Calculated properties

r2SCAN+rVV10 predicts that HgTe (space group F-43m) has a plasmonic FOM (−Re ε/Im ε) at 800 nm of 0.00.
DFT (r2SCAN) predicts that Li2SrSi (space group Pmmn) has a plasmonic FOM (−Re ε/Im ε) at 800 nm of 0.00, a reflectivity R(λ = 800 nm) of 42 %, a luminous transmittance in daylight (10 nm film) of 21 % and a difference in %R between polarizations (λ = 800 nm) of 10 points.
r2SCAN+rVV10 gives BaAs3 (space group C2/m) a plasmonic FOM (−Re ε/Im ε) at 800 nm of 0.00.